Simulation summary

We ran PBEsol with a finer k-mesh on r²SCAN+rVV10 geometries on a shorted capacitor of wurtzite Al0.67Sc0.33N (0001) between Mo(110) electrodes (8 cation planes thick, ordered alloy with zigzag chains of the rarer cation, at +2% biaxial strain, bcc Mo strained to fit the film, abrupt single-domain model) (remark: the same calculation in HSE06 missed its lab check; the electrode is strained by up to 5.7%) and found that its φBn at the interface where P points from the electrode into the film is 0.58 eV, its electron barrier Φe at the interface with positive bound polarization charge is 0.80 eV, its Schottky barrier for holes ΦBp (P away from the contact) is 1.79 eV and its hole SBH at the interface on the head side of the polarization vector is 1.57 eV.
When a ferroelectric Pca2_1 Hf0.5Zr0.5O2(001) film sandwiched between W(110) electrodes under short-circuit conditions (8 cation planes thick, ordered alloy, bcc W strained to fit the film, abrupt single-domain model, polarization counted from cubic fluorite, with Zr in place of all the outermost cations at its top interface, polarized away from the top interface) is calculated with HSE06 band edges on the r²SCAN+rVV10 line-up (remark: this method missed its lab check), the φBn at the interface where P points from the electrode into the film is 2.02 eV, the electron barrier Φe at the interface with positive bound polarization charge is 2.47 eV, the Schottky barrier for holes ΦBp (P away from the contact) is 3.76 eV and the hole SBH at the interface on the head side of the polarization vector is 3.31 eV.
When a shorted capacitor of polar (Pca21) Hf0.5Zr0.5O2 (001) between Ti-ended TiN(111) electrodes (8 cation planes thick, ordered alloy, rock-salt TiN strained to fit the film, abrupt single-domain model, polarization counted from cubic fluorite, with Ta in place of all the outermost cations and 1/2 O added for each outermost cation at its top interface, polarized toward the top interface) is calculated with spin-polarized r²SCAN+rVV10 on geometries relaxed without spin (remark: the same calculation in HSE06 missed its lab check), the φBn at the interface where P points from the electrode into the film is 0.88 eV, the electron barrier Φe at the interface with positive bound polarization charge is 1.16 eV, the Schottky barrier for holes ΦBp (P away from the contact) is 3.73 eV and the hole SBH at the interface on the head side of the polarization vector is 3.44 eV.